{"formula": "B6Hf2Zr", "sg": "P6/mmm", "xc": "DFT-r2SCAN", "heat of formation [eV atom⁻¹]": -1.07}
{"formula": "Sc2HfRh3Si3", "sg": "Amm2", "xc": "DFT-r2SCAN", "ρλ along the worst axis [×10⁻¹⁶ Ω m²]": 52.7}
{"formula": "Ba2BiPaS6", "sg": "C2/m", "xc": "r2SCAN+rVV10 shifted to the HSE06 gap", "RI at 589 nm (along b)": 2.89, "refractive index nearly perpendicular to (100) at a wavelength of 589 nm": 2.91, "refractive index (589 nm, 5° from c)": 2.93}
{"formula": "C20H22Ag2F12O4S4", "sg": "P-1", "xc": "r2SCAN+rVV10", "C45 [GPa]": 0.3, "C46 [GPa]": -0.1, "C56 [GPa]": 0.3}
{"formula": "CaGa8Pd4", "sg": "I4/mmm", "xc": "DFT-r2SCAN", "width of the energy range where the principal components of Re ε differ in sign [eV]": 0.00, "average interband ε₂ between 800 and 2500 nm": 43}
{"formula": "Nd12C6I17", "sg": "C2/c", "xc": "r2SCAN+rVV10", "atomic volume [Å^3/atom]": 33.4}
{"formula": "La6Ge2BiSe3", "sg": "C2/m", "xc": "r2SCAN+rVV10", "heat of formation [eV atom⁻¹]": -1.72}
{"formula": "CaIn6Bi2", "sg": "C2/m", "xc": "r2SCAN+rVV10", "absorption cross section per particle volume (C_abs/V) for a small sphere immersed in water, 400 to 700 nm [μm²/μm³]": 11, "absorption cross section per particle volume (C_abs/V) for a small sphere immersed in water, 700 to 1350 nm [μm²/μm³]": 2.7}